Calculated properties

MnAg10 (space group C2/m, no. 12) | r2SCAN (remark: doubtful: it includes the strain energy of another functional's geometry) | formation energy 0.02 eV/atom
Sc2AgMg (space group Cmcm, no. 63) | PET-OMat-S (machine-learned potential) | formation energy -0.16 eV/atom
BaPdO3 (space group P63/mmc) | SevenNet-0 (machine-learned potential) | formation energy -1.42 eV/atom
RuAu7 (space group I4/mmm) | BEEF-vdW (remark: doubtful: it includes the strain energy of another functional's geometry) | formation energy 0.28 eV/atom
Cr8Co6PdPt (space group P2/m, no. 10) | PBEsol | formation energy 0.24 eV/atom
Fe3Pt2Co3 (space group P-4m2, no. 115) | PBEsol | formation energy -0.07 eV/atom
MoIrRu3Ni3 (space group P-4m2, no. 115) | HSE06 | formation energy 0.12 eV/atom
Nb6AlGa (space group P-4m2) | r2SCAN | formation energy -0.24 eV/atom
cubic MgMn2O4 | PBEsol | formation energy -1.86 eV/atom
In3Ga4BP8 (space group P3m1, no. 156) | r2SCAN | formation energy -0.28 eV/atom
Sb4Se4TeS (space group C2/m, no. 12) | rev-vdW-DF2 | formation energy -0.23 eV/atom
La2Cu2PbSn (space group P-6m2, no. 187) | LDA | formation energy -0.49 eV/atom
Pd7Ag (space group Fm-3m, no. 225) | PET-OMAD-S (machine-learned potential) | formation energy 0.00 eV/atom
Co3Ag4Cu5 (space group P3m1, no. 156) | SevenNet-0 (machine-learned potential) | formation energy 0.17 eV/atom
InGa3Al4N8 (space group R3m, no. 160) | HSE06 | formation energy -0.93 eV/atom
YScZnIn (space group P-43m, no. 215) | LDA (remark: doubtful: it includes the strain energy of another functional's geometry) | formation energy -0.45 eV/atom